an N dangling bond (backed by three Ga) near the interface of Al2O3 on Al0.25Ga0.75N(0001) (1.0 Å into the Al0.25Ga0.75N from interface 2, the N face, (000-1), of Al0.25Ga0.75N against Al2O3, total charge +1, reaction: among the atoms of N-H + H on an anion, a step that breaks N-H and O-H and forms N-H and O-H) was studied in DFT-r2SCAN (remark: one path at one site in one model; not checked against measurements), where its energy of the initial state relative to the neutral dangling bond alone, H2 in the gas and a hole at the valence edge of Al0.25Ga0.75N equals -3.36 eV and its energy of the final state relative to the neutral dangling bond alone, H2 in the gas and a hole at the valence edge of Al0.25Ga0.75N equals -3.37 eV. Within DFT-HSE06, a N3≡Ga• dangling bond near the SiO2/Al0.25Ga0.75N polar-face interfaces (0.6 Å into the Al0.25Ga0.75N from interface 1, the metal face, (0001), of Al0.25Ga0.75N against SiO2, total charge +1, reaction: Ga-H + H on an anion → bare Ga + H2) (remark: one path at one site in one model; the reactants have a lower arrangement; not checked against measurements) is found to have an energy of the initial state relative to the neutral dangling bond alone, H2 in the gas and a hole at the valence edge of Al0.25Ga0.75N of -3.08 eV. a N3≡Ga• dangling bond near the Si3N4/Al0.25Ga0.75N polar-face interfaces (0.6 Å into the Al0.25Ga0.75N from interface 1, the metal face, (0001), of Al0.25Ga0.75N against Si3N4, total charge +1, reaction: Ga-H + H on an anion → bare Ga + H2) was studied in DFT-HSE06 (remark: one path at one site in one model; not checked against measurements), where its energy of the initial state relative to the neutral dangling bond alone, H2 in the gas and a hole at the valence edge of Al0.25Ga0.75N equals -3.72 eV, its energy of the transition state relative to the neutral dangling bond alone, H2 in the gas and a hole at the valence edge of Al0.25Ga0.75N equals -2.37 eV and its energy of the final state relative to the neutral dangling bond alone, H2 in the gas and a hole at the valence edge of Al0.25Ga0.75N equals -2.77 eV.